Computed values

## GeN2Na8O3 (P1, No. 1)
r2SCAN meta-GGA results
compression modulus: 38 GPa

## Fe-Co-Pt-Ga compound Fe4CoPt2Ga (P4/mmm, No. 123), (111) face
r2SCAN meta-GGA results
work function φ: 4.62 eV